Simulation summary

ωB97M-V//ωB97X-D3(BJ) gives gaseous CoH(cod)⁻ (anion of: (1,5-cyclooctadiene)hydridocobalt) (remark: spin-contaminated) a ground-state spin multiplicity (2S + 1) of 2. ωB97M-V//ωB97X-D3(BJ) gives gaseous Fe(cod)⁻ (anion of: (1,5-cyclooctadiene)iron) (remark: a ground state's spin is unsure; spin-contaminated; more diffuse functions might bind the anion more) a ground-state spin multiplicity (2S + 1) of 4. ωB97M-V//ωB97X-D3(BJ) predicts that gaseous Re(HCOO)F5 has a spin multiplicity of the ground state of 2. ωB97M-V//ωB97X-D3(BJ) gives gaseous MoO((CH3)3CNH)Cl2 a spin multiplicity of the ground state of 2. ωB97M-V//ωB97X-D3(BJ) gives gaseous Co(cyclo[C(CHCH3)CHCHCHCH])(EtCp) a spin multiplicity of the ground state of 3. ωB97M-V//ωB97X-D3(BJ) gives gaseous CoCp(CO)(NCMe) (name: (acetonitrile)(carbonyl)(cyclopentadienyl)cobalt) (remark: a ground state's spin is unsure) a ground-state spin multiplicity (2S + 1) of 1. ωB97M-V//ωB97X-D3(BJ) predicts that gaseous Co(acac)(C4H6) (name: (acetylacetonato)(butadiene)cobalt) (remark: spin-contaminated) has a ground-state spin multiplicity (2S + 1) of 3. ωB97M-V//ωB97X-D3(BJ) predicts that gaseous Ni(CH3)2 (remark: a ground state's spin is unsure) has a spin multiplicity of the ground state of 3. ωB97M-V//ωB97X-D3(BJ) gives gaseous W(GeH2Br)Br4 a spin multiplicity of the ground state of 2. ωB97M-V//ωB97X-D3(BJ) gives gaseous MoCl2(NCMe)2⁻ (rearranged, anion of: bis(acetonitrile)dichloromolybdenum) a ground-state spin multiplicity (2S + 1) of 2. ωB97M-V//ωB97X-D3(BJ) predicts that gaseous NiHCl2I (remark: spin-contaminated; a species has a lower, rearranged form) has a spin multiplicity of the ground state of 1. ωB97M-V//ωB97X-D3(BJ) predicts that gaseous CrCp(CO)2(NO)⁻ (anion of: dicarbonyl(cyclopentadienyl)(nitrosyl)chromium) (remark: spin-contaminated) has a ground-state spin multiplicity (2S + 1) of 2.